formula	symmetry	system	functional	result
YAl6	P4/nbm	strontium at the yttrium position, 1 in every 4 substituted	DFT-r2SCAN	substitution energy E_sub 1.05 eV
SrPb2O2Cl2	C2/m	freestanding sheet, N = 3 layers	r²SCAN+rVV10	conduction band minimum below the vacuum level 3.24 eV
SrNbIr	P4/nmm	-	PET-OMat-S (machine-learned potential)	polycrystalline shear modulus in the Voigt-Reuss-Hill approximation 25.76 GPa; isotropic Young's modulus in the Voigt–Reuss–Hill (VRH) scheme 66.76 GPa; elastic stiffness c11 141.0 GPa; elastic stiffness c12 70.85 GPa; elastic stiffness c13 36.74 GPa; elastic stiffness c33 41.26 GPa
BiAt	C2/m	-	r²SCAN+D3(BJ)	unit cell dimension a 15.19 Å; b-axis lattice constant 4.418 Å; lattice parameter c 10.81 Å